Computed values

| crystal | space group | functional | result |
|---|---|---|---|
| Ba2NpSe4 | Pbam | r²SCAN+rVV10 | first-neighbor distance r(Np–Se) 2.76 Å; first-neighbor distance r(Ba–Se) 3.21 Å |
| Ca3V2Si3O12 | P-1 | r²SCAN+U | first-neighbor distance r(Si–O) 1.64 Å; first-neighbor distance r(V–O) 2.01 Å; first-neighbor distance r(Ca–O) 2.35 Å |
| LaRhGe | P21/c | r2SCAN | first-neighbor distance r(Rh–Ge) 2.41 Å; first-neighbor distance r(La–Rh) 2.87 Å |
| K2Tl3NpS6 | C2/m | r²SCAN+rVV10 | first-neighbor distance r(Np–S) 2.49 Å; first-neighbor distance r(Tl–S) 2.96 Å; first-neighbor distance r(K–S) 3.10 Å |
| Ce2BiSbSe2 | P-4m2 | r²SCAN+rVV10 | first-neighbor distance r(Ce–Se) 3.00 Å; first-neighbor distance r(Bi–Sb) 3.03 Å |
| ordered Hf0.5Ti0.5Ni | P21/m | r2SCAN | first-neighbor distance r(Ti–Ni) 2.48 Å; first-neighbor distance r(Hf–Ni) 2.66 Å |
| Sc3PtSi3 | Pnma | r2SCAN | dNN(Si–Si) 2.37 Å; first-neighbor distance r(Pt–Si) 2.40 Å; first-neighbor distance r(Sc–Si) 2.71 Å |
| Sr2Pd3Au4 | Fmmm | r2SCAN | dNN(Pd–Pd) 2.75 Å; dNN(Au–Au) 2.78 Å; first-neighbor distance r(Sr–Au) 3.20 Å |